Within r2SCAN+U, Rb2CuNiO4 (Fdd2, orthorhombic) is found to have a largest sphere-integrated spin magnetisation of 0.87 Bohr magnetons and a stabilization energy of the best altermagnetic state over the best competing magnetic state of -1.2 meV per magnetic atom.
Within r2SCAN+U, potassium copper fluoride (P4/mbm, tetragonal) is found to have a largest sphere-integrated spin magnetisation of 0.79 Bohr magnetons and a stabilization energy of the best altermagnetic state over the best competing magnetic state of -28 meV per magnetic atom. In experiments on KCuF3 (P4/mbm), the ordered moment is 0.45 μB (tetragonal D4h^5, for Cu, 4.2 K).
FrPuO4 (P4/mmm, tetragonal) was studied in r2SCAN+U, where its largest sphere-integrated spin magnetisation equals 1.07 Bohr magnetons.
Mn2PtSb6 (P-31m, trigonal) was studied in DFT-r2SCAN, where its largest sphere-integrated spin magnetisation equals 3.37 Bohr magnetons.
MnRhIrPt (Pmmm, orthorhombic) was studied in DFT-r2SCAN, where its largest sphere-integrated spin magnetisation equals 3.77 Bohr magnetons.
Within DFT-r2SCAN, SrMnAl3 (Pm-3m, cubic) is found to have a largest sphere-integrated spin magnetisation of 1.85 Bohr magnetons.
KNaCuBr4 (P21/m, monoclinic) was studied in r2SCAN+U+rVV10, where its largest sphere-integrated spin magnetisation equals 0.43 Bohr magnetons.
Within DFT-r2SCAN, VPd2Pt (I4/mmm, tetragonal) is found to have a largest sphere-integrated spin magnetisation of 1.46 Bohr magnetons.
PuReB2 (Pnma) was studied in DFT-r2SCAN, where its largest sphere-integrated spin magnetisation equals 4.22 Bohr magnetons and its stabilization energy of the best altermagnetic state over the best competing magnetic state equals -81 meV per magnetic atom.
Pd2NiAl (Fmmm, orthorhombic) was studied in DFT-r2SCAN, where its largest sphere-integrated spin magnetisation equals 0.53 Bohr magnetons.
Mg2Ru7O18 (P-1) was studied in DFT-r2SCAN, where its largest sphere-integrated spin magnetisation equals 1.16 Bohr magnetons.
Within DFT-r2SCAN, ordered Hf0.5Zr0.5Mn2 (P63mc, hexagonal) is found to have a largest sphere-integrated spin magnetisation of 3.30 Bohr magnetons and a stabilization energy of the best altermagnetic state over the best competing magnetic state of -175 meV per magnetic atom.
EuFe2P2 (I4/mmm, tetragonal) was studied in DFT-r2SCAN, where its largest sphere-integrated spin magnetisation equals 6.75 Bohr magnetons.
CaCrSi2O6 (C2/c, monoclinic) was studied in r2SCAN+U, where its largest sphere-integrated spin magnetisation equals 3.15 Bohr magnetons.
Within DFT-r2SCAN, FeIr5 (P2/m, monoclinic) is found to have a largest sphere-integrated spin magnetisation of 3.24 Bohr magnetons.
Na2PuSnSe4 (P2/m, monoclinic) was studied in r2SCAN+rVV10, where its largest sphere-integrated spin magnetisation equals 4.75 Bohr magnetons.
Within r2SCAN+rVV10, Au(AsF6)2 (P-1) is found to have a largest sphere-integrated spin magnetisation of 0.61 Bohr magnetons.
Within r2SCAN+rVV10, CsUIrS3 (Cmcm) is found to have a largest sphere-integrated spin magnetisation of 1.39 Bohr magnetons.
Mn2Ni3Rh3 (Pmmm) was studied in DFT-r2SCAN, where its largest sphere-integrated spin magnetisation equals 3.61 Bohr magnetons.
Within r2SCAN+U+rVV10, Cs2MnGeCl6 (Fm-3m, cubic) is found to have a largest sphere-integrated spin magnetisation of 4.46 Bohr magnetons.
Rb2PuSnSe4 (P2/m, monoclinic) was studied in r2SCAN+rVV10, where its largest sphere-integrated spin magnetisation equals 4.47 Bohr magnetons.
Within r2SCAN+U, CoSO4 (P3121) is found to have a largest sphere-integrated spin magnetisation of 2.55 Bohr magnetons. In experiments on CoSO4 (β, Pnma), the ordered moment is 3.2 μB (powder, for Co, non-collinear antiferromagnetic state, low temperature, neutron diffraction).
Within DFT-r2SCAN, PdRhTeO6 (P-31c, trigonal) is found to have a largest sphere-integrated spin magnetisation of 0.70 Bohr magnetons and a stabilization energy of the best altermagnetic state over the best competing magnetic state of -58 meV per magnetic atom.
Within r2SCAN+rVV10, Na3Cd2USe6 (C2/m) is found to have a largest sphere-integrated spin magnetisation of 1.35 Bohr magnetons.